Simulation summary

Task: estimate the HSE06 + Boltzmann transport with a constant mean free path result for Zn$_3$La$_2$Ge$_6$ [Cmcm, no. 63] (r2SCAN cell and atomic positions, with b > a > c) (remark: the same calculation in r2SCAN missed its lab check; so anisotropic that a polycrystal's value can lie far from the mean).
Answer: Hall carrier density at 295 K from the absolute value of the average Hall coefficient 0.576 ×10²² cm⁻³ and Hall mobility at 295 K divided by the mean free path in nm 2.31 cm2/V·s

Task: estimate the LAK + Boltzmann transport with a constant mean free path result for PbAl$_5$Ba$_5$ [P$\bar{6}$m2, no. 187] (r²SCAN geometry) (remark: the same calculation in r2SCAN missed its lab check).
Answer: Hall carrier density at 295 K from the absolute value of the average Hall coefficient 0.731 ×10²² cm⁻³ and Hall mobility at 295 K divided by the mean free path in nm 1.77 cm2/V·s

Task: estimate the LAK + Boltzmann transport with a constant mean free path result for Bi$_3$Ba$_4$ [I$\bar{4}$3d, no. 220] (r²SCAN geometry) (remark: the same calculation in r2SCAN missed its lab check; without dispersion, so weakly bound layers or chains may lie too far apart).
Answer: Hall carrier density at 295 K from the absolute value of the average Hall coefficient 0.421 ×10²² cm⁻³ and Hall mobility at 295 K divided by the mean free path in nm 3.33 cm2/V·s

Task: estimate the LAK + Boltzmann transport with a constant mean free path result for InPd$_2$Hf$_2$ [P4/mbm, no. 127] (r²SCAN geometry) (remark: the same calculation in r2SCAN missed its lab check; so anisotropic that a polycrystal's value can lie far from the mean).
Answer: Hall carrier density at 295 K from the absolute value of the average Hall coefficient 4.15 ×10²² cm⁻³ and Hall mobility at 295 K divided by the mean free path in nm 0.921 cm2/V·s

Task: estimate the LAK + Boltzmann transport with a constant mean free path result for ReTi [Pm$\bar{3}$m, no. 221] (r²SCAN geometry) (remark: the same calculation in r2SCAN missed its lab check).
Answer: Hall carrier density at 295 K from the absolute value of the average Hall coefficient 3.57 ×10²² cm⁻³ and Hall mobility at 295 K divided by the mean free path in nm 2.83 cm2/V·s

Task: estimate the LAK + Boltzmann transport with a constant mean free path result for RhSc$_3$C$_4$ [Immm, no. 71] (r²SCAN geometry, a < b < c setting) (remark: the same calculation in r2SCAN missed its lab check; the lattice has imaginary phonons at 295 K in one or more functionals; so anisotropic that a polycrystal's value can lie far from the mean).
Answer: Hall carrier density at 295 K from the absolute value of the average Hall coefficient 3.00 ×10²² cm⁻³ and Hall mobility at 295 K divided by the mean free path in nm 1.16 cm2/V·s

Q: What does r2SCAN + Boltzmann transport with a constant mean free path give for Ni$_7$Zr$_2$ [C2/m, no. 12] (r2SCAN-relaxed structure, a < c < b) (remark: this method missed its lab check; the bands' parts of the mean Hall coefficient nearly cancel, so unequal scattering could change even its sign)?
A: The Hall carrier density at 295 K from the absolute value of the average Hall coefficient is 5.56 ×10²² cm⁻³ and the Hall mobility at 295 K divided by the mean free path in nm is 0.858 cm2/V·s.

Task: estimate the LAK + Boltzmann transport with a constant mean free path result for hexagonal NbB$_2$ (r²SCAN geometry) (remark: the same calculation in r2SCAN missed its lab check).
Answer: Hall carrier density at 295 K from the absolute value of the average Hall coefficient 5.21 ×10²² cm⁻³ and Hall mobility at 295 K divided by the mean free path in nm 2.01 cm2/V·s